First-principles data

compound; symmetry; case; theory; remark; result; expt.
CsC2O2; C2/m; neutral H interstitial, 40-atom cell; hybrid DFT (HSE06); doubtful: it relaxed to a cell whose proportions differ from the given one's by over 8%; "theoretical largest eigenvalue gap in the neighborhood of the Fermi level 2.110 eV; theoretical energy separation between the highest filled and lowest empty states 2.110 eV; total magnetic moment per cell 1 μ_B; largest local spin magnetic moment μ_spin 0.200 μ_B"; -
Zr6CoIn2; P-62m; -; DFT-PBEsol; -; "C33 165.5 GPa; C44 43.26 GPa; Poisson's ratio (Hill) 0.319"; -
HgZn2Te3; P3m1; -; HSE06@PBE; -; theoretical energy gap 1.00 eV; -
MgCd2STe2; P3m1; (11-20) facet, 4.4 Å film; hybrid DFT (HSE06); -; ionisation energy 6.34 eV; -
H6CoN2Cl2; Imma; neutral nitrogen antisite on the chlorine site (N_Cl), 44-atom cell, from the pure elements; DFT-PBEsol; -; formation enthalpy 2.49 eV; -
Au3In3Sn; R-3; -; DFT-PBEsol; -; DOS near E_F (about ±0.4 eV) 0.391 states/eV per atom; -
TiPd3Zn2; P4/mmm; -; optPBE-vdW; -; "DOS near E_F (about ±0.4 eV) 0.551 states/eV per atom; spin polarization near E_F 2.57 %; largest local spin magnetic moment μ_spin 0.370 μ_B"; -
wurtzite ZnSe; -; silicon atom occupying a selenium lattice site (Si_Se), 1 in 18; hybrid DFT (HSE06); -; "theoretical largest eigenvalue gap in the neighborhood of the Fermi level 0.872 eV; theoretical energy separation between the highest filled and lowest empty states 0.769 eV; total magnetic moment per cell 2 μ_B; largest local spin magnetic moment μ_spin 0.383 μ_B"; undoped ZnSe (wurtzite, P63mc): band gap 2.8 eV
Y5SnSe4; I4/m; tellurium atom occupying a selenium lattice site (Te_Se), 1 in 12; DFT (r2SCAN); -; "lattice parameter along the a axis 9.326 angstrom; lattice constant c 5.894 angstrom; average distance from the impurity site to the 6 nearest atoms 3.065 angstrom; volume change per atom 1.394 %"; -
HfPdSi; Pnma; neutral hydrogen interstitial (H_i), 24-atom cell, from the pure elements; SCAN+rVV10; doubtful: it includes the strain energy of another functional's geometry; formation enthalpy 0.20 eV; -
ordered MgZn0.25Cd0.75LaIn; P-43m; -; hybrid DFT (HSE06); -; theoretical energy gap 0.00 eV; -
NiCO5; P1; -; rVV10; -; largest local spin magnetic moment μ_spin 1.141 μ_B; -